PuCoBC (P4/nmm) by r2SCAN → unscreened free-electron (Drude) plasma energy 2.37 eV, smallest principal Drude plasma energy ħω_p 1.63 eV, position of the lowest plasmon resonance 16.60 eV, opaque-surface solar absorptance α_sol 46 %, visible light transmission (VLT) through a 10 nm film 24 %, width of the hyperbolic frequency range 0.00 eV
Sc4PdGe3 (Pmm2) by r2SCAN → unscreened free-electron (Drude) plasma energy 2.99 eV, smallest principal Drude plasma energy ħω_p 1.93 eV, position of the lowest plasmon resonance 15.26 eV, opaque-surface solar absorptance α_sol 47 %, visible light transmission (VLT) through a 10 nm film 32 %, width of the hyperbolic frequency range 0.00 eV
AlCu₃ (P6₃/mmc, #194) by r2SCAN → unscreened free-electron (Drude) plasma energy 8.24 eV, Q_LSP (−ε′/ε″) at 633 nm 2.8, opaque-surface solar absorptance α_sol 22 %, visible light transmission (VLT) through a 10 nm film 51 %, average interband contribution to Im(ε) in the 800–2500 nm range 20
AgIr₅Sc₆ (Immm, #71) by r2SCAN → unscreened free-electron (Drude) plasma energy 3.80 eV, smallest principal Drude plasma energy ħω_p 2.91 eV, position of the lowest plasmon resonance 12.60 eV, Q_LSP (−ε′/ε″) at 633 nm 0.55, opaque-surface solar absorptance α_sol 39 %, visible light transmission (VLT) through a 10 nm film 41 %
Ga₄Ru₅Ta (P4/mmm, #123) by r2SCAN → unscreened free-electron (Drude) plasma energy 5.14 eV, smallest principal Drude plasma energy ħω_p 2.95 eV, position of the lowest plasmon resonance 21.70 eV, opaque-surface solar absorptance α_sol 46 %, visible light transmission (VLT) through a 10 nm film 24 %, width of the hyperbolic frequency range 0.00 eV
AlBiSe₂ (C2/c, #15) by r2SCAN+rVV10 → unscreened free-electron (Drude) plasma energy 4.27 eV, smallest principal Drude plasma energy ħω_p 0.71 eV, position of the lowest plasmon resonance 17.39 eV, opaque-surface solar absorptance α_sol 52 %, visible light transmission (VLT) through a 10 nm film 35 %, width of the hyperbolic frequency range 1.25 eV
CNb₃Zn (Cmcm, #63) by r2SCAN → unscreened free-electron (Drude) plasma energy 3.33 eV, smallest principal Drude plasma energy ħω_p 2.41 eV, position of the lowest plasmon resonance 19.42 eV, opaque-surface solar absorptance α_sol 45 %, visible light transmission (VLT) through a 10 nm film 20 %, width of the hyperbolic frequency range 0.00 eV
LaRhIn5 (P4/mmm) by r2SCAN → unscreened free-electron (Drude) plasma energy 4.76 eV, smallest principal Drude plasma energy ħω_p 4.08 eV, position of the lowest plasmon resonance 12.15 eV, Q_LSP (−ε′/ε″) at 633 nm 0.15, opaque-surface solar absorptance α_sol 38 %, visible light transmission (VLT) through a 10 nm film 20 %
Au6Zn2Al (C2/m) by r2SCAN → unscreened free-electron (Drude) plasma energy 6.76 eV, smallest principal Drude plasma energy ħω_p 6.22 eV, Q_LSP (−ε′/ε″) at 633 nm 0.89, opaque-surface solar absorptance α_sol 25 %, visible light transmission (VLT) through a 10 nm film 26 %, width of the hyperbolic frequency range 0.00 eV
AuPt₆Zn₅ (Immm, #71) by r2SCAN → unscreened free-electron (Drude) plasma energy 6.32 eV, smallest principal Drude plasma energy ħω_p 5.63 eV, Q_LSP (−ε′/ε″) at 633 nm 0.27, opaque-surface solar absorptance α_sol 35 %, visible light transmission (VLT) through a 10 nm film 27 %, width of the hyperbolic frequency range 0.00 eV
Al₄Cu₁₅Ge (P4/mmm, #123) by r2SCAN → unscreened free-electron (Drude) plasma energy 7.57 eV, smallest principal Drude plasma energy ħω_p 6.92 eV, position of the lowest plasmon resonance 16.86 eV, Q_LSP (−ε′/ε″) at 633 nm 2.4, opaque-surface solar absorptance α_sol 23 %, visible light transmission (VLT) through a 10 nm film 47 %
Mg₃P₂Pd₇ (Cmmm, #65) by r2SCAN → unscreened free-electron (Drude) plasma energy 3.86 eV, smallest principal Drude plasma energy ħω_p 3.67 eV, Q_LSP (−ε′/ε″) at 633 nm 0.48, opaque-surface solar absorptance α_sol 35 %, visible light transmission (VLT) through a 10 nm film 26 %, width of the hyperbolic frequency range 0.00 eV